Calculations on SrScCmO4 (#36) with r²SCAN yield an electron effective mass of 1.10 electron masses.
Calculations on Rb2YPuTe4 (#10) with r2SCAN+rVV10 yield an electron effective mass of 25.00 electron masses.
With r²SCAN, we obtain for Ce4N2Se3 (#62) an electron effective mass of 2.50 electron masses.
Calculations on CsClF4 (#140) with r²SCAN yield an electron effective mass of 2.30 electron masses.
With r²SCAN, we obtain for CsGeON (#29) an electron effective mass of 0.35 electron masses.
With r²SCAN, we obtain for K2Sc2NpO6 (#12) an electron effective mass of 5.80 electron masses.
With r2SCAN+U, we obtain for CrPO4 (#74) an electron effective mass of 4.60 electron masses.
Calculations on salesite Cu(IO3)(OH) with r2SCAN+rVV10 yield an electron effective mass of 7.00 electron masses.
With r²SCAN, we obtain for Hf2ZrNi4Bi2Sb2 (#121) an electron effective mass of 0.77 electron masses.
With r²SCAN, we obtain for Gd3GaO6 (#36) an electron effective mass of 0.58 electron masses.
Calculations on Cs3Er2PuS6 (C2/m) with r2SCAN+rVV10 yield an electron effective mass of 12.00 electron masses.
With r2SCAN+rVV10, we obtain for RbGdHgS3 (#63) an electron effective mass of 0.37 electron masses.
With r²SCAN, we obtain for SiO2 (P6322) an electron effective mass of 0.58 electron masses. Experiment gives SiO2 (amorphous) an electron mass of 0.5 m_e (film, tunnelling effective mass, thermally grown thin oxide, Fowler-Nordheim tunnelling).
With r2SCAN+U, we obtain for Nb3W(PO4)6 (#146) an electron effective mass of 6.30 electron masses.
Calculations on brushite (CaHPO4·2H2O) with r2SCAN+rVV10 yield an electron effective mass of 0.51 electron masses.
With r2SCAN+rVV10, we obtain for C10H15AuClOP (#2) an electron effective mass of 7.40 electron masses.